Calculated properties

With r2SCAN+rVV10, we obtain for (Al, P) co-doped anatase TiO<sub>2</sub> (1 Al_Ti + 1 P_Ti in 16 f.u.) (space group P1, fully optimized lattice, most stable atomic arrangement found, axes referred to ideal anatase with a ≤ b) (remark: this method missed its lab check; the cell is polar, so this may be a frozen ferroelectric's response) a soft phonon frequency for polarization along b of 206 1/cm, a soft-mode fraction of the ionic dielectric constant along a of 0.12, a fractional soft-mode contribution to ε<sub>ion</sub> along b of 0.11 and a ratio of the soft-mode dielectric strength to the ionic permittivity along c of 0.19.
Calculations on TiO<sub>2</sub> (anatase, 8 f.u.) with 2 of the Ti sites occupied by Gd and 1 of the O sites vacant (space group P1, fully optimized lattice, most stable atomic arrangement found, axes referred to ideal anatase with a ≤ b) with r2SCAN+rVV10 (remark: this method missed its lab check; the anatase cell is probably only metastable; the anatase cell is partly reconstructed) yield a soft phonon frequency for polarization along b of 207 1/cm, a soft-mode fraction of the ionic dielectric constant along a of 0.15 and a ratio of the soft-mode dielectric strength to the ionic permittivity along c of 0.14.